Compound, Symmetry, System, Functional, Ionization potential [eV]
orthorhombic BeZnS2 (100), #33, slab thickness = 9.3 Å, HISS, 7.3
trigonal Ga3Al2SbN3As3 (10-10), #157, slab thickness = 10.3 Å, HSEsol, 5.1
ScSeS, C2/m, "(001) surface, 20.2 Å film", TM, 5.1
orthorhombic In3PAs2 (100), #44, slab thickness = 6.4 Å, DFT (LDA), 5.1